Calculated properties

At the LDA level, tetragonal Be4 Bi3 Cs1 (P4/mmm, tetragonal) shows a formation energy of 0.23 eV/atom.